First-principles data

Within HSE06, a pair made of lithium at the zinc position and a hydrogen interstitial defect in InGaZnO4 (IGZO) [P2/m, #10] (Ga and Zn ordered in rows, charge +1, spin 1/2, about C1 symmetry) is found to have a net unpaired spin on all gallium atoms combined of -0.02 electrons, a net unpaired spin on all hydrogen atoms combined of 0.00 electrons, a net unpaired spin on all indium atoms combined of 0.00 electrons, a net unpaired spin on all lithium atoms combined of -0.01 electrons, a net unpaired spin on all oxygen atoms combined of 1.02 electrons and a net unpaired spin on all zinc atoms combined of 0.01 electrons. Within HSE06, a pair made of the gallium vacancy and a hydrogen interstitial defect in alpha-gallium(III) nitride (charge -1, spin 1/2, about C1 symmetry) is found to have a net unpaired spin on all gallium atoms combined of -0.01 electrons, a net unpaired spin on all hydrogen atoms combined of 0.01 electrons and a net unpaired spin on all nitrogen atoms combined of 1.01 electrons.